Calculated properties

HSEsol predicts that Ga$_{2}$Al$_{2}$PSb$_{3}$ (space group C2) (at the lattice parameters of Ga$_{2}$Al$_{2}$AsSb$_{3}$) has a calculated min. direct gap of 1.290 eV.
GGA-PBEsol gives CrCo$_{5}$ (space group Cmmm) (remark: doubtful) a cell volume per atom of 10 Å3/atom.
TASK gives CAuClSe (space group Cmcm) (-1% equibiaxial strain in (010)) an electron band mass of 0.99 mₑ.
PET-MAD-S 1.6 (machine-learned potential) gives Li$_{2}$MgI$_{4}$ (space group Imma) a speed of sound (shear waves, polycrystal) of 1.802 km s⁻¹ and an elastic-constant Debye temperature T$_{D}$ of 190.7 K.
HSE06 predicts that LaAg$_{2}$InO$_{2}$Se$_{2}$ (space group P4mm) (at the lattice parameters of LaAg$_{2}$BiO$_{2}$Se$_{2}$) has a calculated electronic band gap of 0.0 eV.
r²SCAN predicts that NiIn$_{5}$ (space group I4/mcm) (-1.5% equibiaxial strain in (001)) has a density of states within about 0.4 eV of the Fermi energy of 0.339 states/eV per atom, a total energy per atom referenced to zero strain of 1.715 meV/atom and an average in-plane normal stress (+ tensile, − compressive) of -0.819 GPa.
r2SCAN-L gives Sc$_{4}$AlC$_{2}$Pb (space group P-6m2) a formation enthalpy of -0.6 eV per atom.
HSE12s predicts that fcc ruthenium has a density of states within about 0.2 eV of the Fermi energy of 0.809 states/eV per atom and a ⟨v$_{F}$⟩ of 9.968 10⁵ m/s.
HSEsol gives Co3AuSn6 (space group R-3m) a cell volume per atom of 19 Å3/atom.
HSE06 gives lithiotantite (LiTa$_{3}$O$_{8}$) (remark: doubtful) a reciprocal of the direction-averaged inverse hole effective mass of 1.756 mₑ.
HSE06 predicts that copper zinc germanium sulfide (space group Ama2) (-2% equibiaxial strain in (001)) (remark: doubtful: the cell may not be fully relaxed) has a cell volume per atom of 19 Å3/atom.
rev-vdW-DF2 gives Hf$_{2}$TaS$_{2}$Se$_{4}$ (space group P3m1) (-1.6% axial strain in the [0001] direction) a cell volume per atom of 22 Å3/atom.